AgSeF6 in Fm-3m / DFT (r2SCAN) / Ag 4d partial density of states at the Fermi level per eV per Ag atom: 0.31 / Se 4p partial density of states at the Fermi level per eV per Se atom: 0.017 / F 2p partial density of states at the Fermi level per eV per F atom: 0.10
Zr2TaAg in Pmmm / DFT (r2SCAN) / Zr 4d partial density of states at the Fermi level per eV per Zr atom: 0.80 / Ta 5d partial density of states at the Fermi level per eV per Ta atom: 0.82 / Ag 4d partial density of states at the Fermi level per eV per Ag atom: 0.066
ScZr3Nb in P-1 / DFT (r2SCAN) / Sc 3d partial density of states at the Fermi level per eV per Sc atom: 0.74 / Zr 4d partial density of states at the Fermi level per eV per Zr atom: 0.83 / Nb 4d partial density of states at the Fermi level per eV per Nb atom: 0.86
MnAu6Zn12 in R-3 / DFT (r2SCAN) / Mn 3d partial density of states at the Fermi level per eV per Mn atom: 0.48 / Au 5d partial density of states at the Fermi level per eV per Au atom: 0.049 / Zn 3d partial density of states at the Fermi level per eV per Zn atom: 0.005
Mg2Cu6Al5 in Pm-3 / DFT (r2SCAN) / Cu 3d partial density of states at the Fermi level per eV per Cu atom: 0.064 / Al 3p partial density of states at the Fermi level per eV per Al atom: 0.29
Mg4Ag2ZnGa2 in P-1 / DFT (r2SCAN) / Ag 4d partial density of states at the Fermi level per eV per Ag atom: 0.028 / Zn 3d partial density of states at the Fermi level per eV per Zn atom: 0.003 / Ga 4s partial density of states at the Fermi level per eV per Ga atom: 0.044 / Ga 4p partial density of states at the Fermi level per eV per Ga atom: 0.40
Nb4C2AsS in P-6m2 / DFT (r2SCAN) / Nb 4d partial density of states at the Fermi level per eV per Nb atom: 0.59 / C 2p partial density of states at the Fermi level per eV per C atom: 0.076 / As 4s partial density of states at the Fermi level per eV per As atom: 0.014 / As 4p partial density of states at the Fermi level per eV per As atom: 0.17 / S 3p partial density of states at the Fermi level per eV per S atom: 0.16
Fe2Pd5Pt in Pbam / DFT (r2SCAN) / Fe 3d partial density of states at the Fermi level per eV per Fe atom: 0.42 / Pd 4d partial density of states at the Fermi level per eV per Pd atom: 0.44 / Pt 5d partial density of states at the Fermi level per eV per Pt atom: 0.44
Sc6AuAs2Se3 in C2/m / DFT (r2SCAN) / Sc 3d partial density of states at the Fermi level per eV per Sc atom: 0.73 / Au 5d partial density of states at the Fermi level per eV per Au atom: 0.051 / As 4s partial density of states at the Fermi level per eV per As atom: 0.003 / As 4p partial density of states at the Fermi level per eV per As atom: 0.057 / Se 4p partial density of states at the Fermi level per eV per Se atom: 0.072
BaPdInSi2 in I4mm / DFT (r2SCAN) / Ba 5d partial density of states at the Fermi level per eV per Ba atom: 0.28 / Pd 4d partial density of states at the Fermi level per eV per Pd atom: 0.15 / In 5s partial density of states at the Fermi level per eV per In atom: 0.049 / In 5p partial density of states at the Fermi level per eV per In atom: 0.27 / Si 3p partial density of states at the Fermi level per eV per Si atom: 0.25
Ce2Pt9Al16 in Immm / DFT (r2SCAN) / Ce 5d partial density of states at the Fermi level per eV per Ce atom: 0.50 / Ce 4f partial density of states at the Fermi level per eV per Ce atom: 1.26 / Pt 5d partial density of states at the Fermi level per eV per Pt atom: 0.14 / Al 3p partial density of states at the Fermi level per eV per Al atom: 0.22
Mg2Ga3 in P4/mbm / DFT (r2SCAN) / Ga 4s partial density of states at the Fermi level per eV per Ga atom: 0.080 / Ga 4p partial density of states at the Fermi level per eV per Ga atom: 0.38